## Al1 In1 Mn2 (P4/mmm, #123)
PBEsol results
ΔHf: 0.05 eV per atom

## Cd1 Mg1 Se2 (I-42d, #122)
rSCAN results
average volume per atom: 27.5 Å^3/atom

## Fe1 Pt2 W1 (P4/mmm, #123)
mBEEF results
average volume per atom: 14.1 Å^3/atom

## Co1 Ir2 Ni1 (I-4m2, #119)
HSE06 results
theoretical energy band gap: 0.00 eV

## Pb2 S1 Se2 Sn2 Te1 (Cm, #8), 1:1 superlattice
rev-vdW-DF2 results
ΔHf: -0.47 eV per atom

## MgCdTeSe (Cm), 2 + 2 superlattice
HSE06 results
DOS near EF (about ±0.4 eV): 0.045 states/eV per atom

## Mo2 S5 Se3 Ti2 (Cm, #8)
rev-vdW-DF2 results
DOS near EF (about ±0.4 eV): 0.606 states/eV per atom

## Ge1 Na4 O6 Si1 (Cm, #8), 1:1 superlattice
MACE-MPA-0 (machine-learned potential) results
Debye temperature ΘD from the average sound velocity: 451.0 K

## Fe3 Mn1 Ni1 Pd1 (Pm, #6)
OFR2 results
DOS near EF (about ±0.4 eV): 1.111 states/eV per atom
spin polarization near the Fermi level: -14.97 %
maximum atom-resolved spin moment: 2.729 μ_B

## As2 Hg1 P2 Zn1 (C2, #5), 1:1 superlattice
HSE06 results
theoretical energy band gap: 0.54 eV

## Ag1 Cd4 (I4/m, #87)
rSCAN results
DOS near EF (about ±0.4 eV): 0.328 states/eV per atom

## Te2 V1 (P-3m1, #164)
r2SCAN+D3(BJ) results
DOS near EF (about ±0.4 eV): 0.703 states/eV per atom
spin polarization near the Fermi level: 72.03 %
single-crystal elastic constant C11: 21.24 GPa
single-crystal elastic constant C12: 88.34 GPa
single-crystal elastic constant C13: 24.75 GPa
single-crystal elastic constant C33: 34.40 GPa

## B1 C1 Ru2 Y4 Zn2 (Pmma, #51), 2:2 superlattice
r2SCAN+SOC results
theoretical energy band gap: 0.00 eV

## Ag1 Au1 Ti6 (Pm-3, #200), 1:1 superlattice
PBEsol results
average volume per atom: 16.1 Å^3/atom

## Cu3 Mn1 Ni4 (P4/mmm, #123)
r2SCAN results
total magnetic moment per atom: 0.64 μ_B/atom

## Ag1 Co3 Nb1 Ta1 (R3m, #160)
MACE-MPA-0 (machine-learned potential) results
maximum zone-centre vibrational frequency of the computational cell: 328.5 cm^-1

## Ge1 Pt1 Si1 Sn1 Sr1 (P4mm, #99), 1:1 superlattice
LDA results
DOS near EF (about ±0.4 eV): 0.310 states/eV per atom

## FeSi2 (P4/mmm)
rMS-RPBEl results
589 nm reflectivity: 46.54 %
refractive index at a wavelength of 589 nm: 4.140
optical constant k at λ = 589 nm: 2.135
refractive index at a wavelength of 193 nm: 2.359
optical constant k at λ = 193 nm: 3.326
experiment: FeSi2 (Cmce): refractive index 3.991

## Cu4 Pd3 Pt3 (P2/c, #13), 2:2 superlattice
MACE-MPA-0 (machine-learned potential) results
G_VRH: 60.10 GPa
E_VRH: 161.6 GPa
isotropic Poisson ratio (VRH): 0.344
longitudinal wave velocity of the polycrystalline aggregate: 4.335 km s⁻¹
S-wave velocity of the polycrystalline material: 2.113 km s⁻¹
Debye temperature ΘD from the average sound velocity: 291.2 K

## Hf1 N2 Zr1 (P6_3/mmc, #194)
r2SCAN results
ΔHf: -2.05 eV per atom

## InS (Fm-3m)
SG4 results
DOS near EF (about ±0.4 eV): 0.435 states/eV per atom

## Br1 Cl1 In2 (Pmmn, #59), 4:4 superlattice
GW (G0W0 from r2SCAN) results
theoretical energy band gap: 2.06 eV

## Cs3 Cu2 I1 (P4/mmm, #123)
MACE-MPA-0 (machine-learned potential) results
ΔHf: -0.24 eV per atom

## Mn1 O4 W1 (P2/c, #13)
r2SCAN+rVV10 results
remark: not the ground state; doubtful
me*: 2.46 m0

## N1 Sc1 (P4_2/mnm, #136)
GAM results
hole effective mass (harmonic mean over directions): 2.060 m0
median optical excitation energy: 5.442 eV

## Ga1 In3 S2 Se2 (Pm, #6)
MS0 results
hole effective mass (harmonic mean over directions): 0.409 m0

## Ni1 Sb2 Sn1 (P3m1, #156)
r2SCAN results
DOS near EF (about ±0.4 eV): 0.570 states/eV per atom

## hcp Al (P63/mmc)
GW (G0W0 from PBEsol) results
theoretical energy band gap: 0.00 eV
experiment: Al (phase not stated): band gap 0 eV (a metal, no gap)

## CuNiZn2Ge (P2/c), 2 + 2 superlattice
MACE-MPA-0 (machine-learned potential) results
bulk modulus B0: 102 GPa

## Cu5 In1 Pb1 Pt5 (Pmm2, #25), 2:2 superlattice
PBEsol results
ΔHf: -0.07 eV per atom

## NiPt2Zn (P4/mmm)
rSCAN results
remark: doubtful: the cells may be in different spin or electronic states, so their differences needn't come from the stated change
DOS near EF (about ±0.4 eV): 0.894 states/eV per atom

## As1 Ge2 P1 (Aem2, #39), 2:2 superlattice
PET-OMat-S (machine-learned potential) results
G_VRH: 31.64 GPa
E_VRH: 81.59 GPa
isotropic Poisson ratio (VRH): 0.289
longitudinal wave velocity of the polycrystalline aggregate: 4.487 km s⁻¹
S-wave velocity of the polycrystalline material: 2.443 km s⁻¹
Debye temperature ΘD from the average sound velocity: 300.6 K